According to SevenNet-l3i5 (machine-learned potential), PtPd5GeSi2 in Amm2, no. 38 has a bulk elastic modulus of 169 GPa.

At the CAM-B3LYP level, Li2MgCoF6 in R3, no. 146 shows a calculated bandgap of 8.75 eV.